Simulation summary

compound	system	functional	remark	net Nb gain per ALD cycle at a substrate temperature of 200 °C [atoms/nm²]	net Si gain per ALD cycle at a substrate temperature of 200 °C [atoms/nm²]	net Nb gain per ALD cycle at a substrate temperature of 300 °C [atoms/nm²]	net Si gain per ALD cycle at a substrate temperature of 300 °C [atoms/nm²]	net Nb gain per ALD cycle at a substrate temperature of 400 °C [atoms/nm²]	net Si gain per ALD cycle at a substrate temperature of 400 °C [atoms/nm²]
thermal AB-cycle ALD of NbSi2 (A = NbBr5, B = Si2H6) on Si-terminated NbSi2(10-12)	doses: 10 Pa for 2 s then 100 Pa for 10 s, with 5 s purges	a mean-field microkinetic model on rev-vdW-DF2 (worse than guessing on published processes)	this model missed its lab check; some by-products' volatility is assumed; saturation is unsure, as dense layers rebuild the surface; etching; that may be false, as this functional puts deposition too far uphill; the amount may depend on the film's assumed reach	-1.8	-3.6	-5.0	-10	-5.0	-10